{"formula": "α-cristobalite SiO2(101) with 4.9 NH2 per nm²", "case": "reaction N-H* + WF6 → N-WF5* + HF (first ligand exchange), 1.63 nm² cell", "xc": "transition-state theory on HSE06-D3(BJ)//r²SCAN+rVV10 with a ωB97M-V cluster correction", "remark": "r2SCAN+rVV10 missed its lab check on barriers; the products lie above the transition state; the surface is metastable, as it has a lower form", "lg(k/s⁻¹) for passage over the barrier from the adsorbed state at 300 °C": 5.9, "lg(k/s⁻¹) for passage over the barrier from the adsorbed state at 400 °C": 6.9}